DFT results

When F-substituted (2.0 N per nm², 3 F per N removed) GaN(101̄0) with one F atop each top Ga and one H atop each top N (0.99 nm² surface cell) is calculated with RPBE//r²SCAN+rVV10 (remark: a rebuilt layer, which a real surface needn't reach), the modification-induced vacuum level shift, measured against the potential deep inside the slab is 0.81 eV.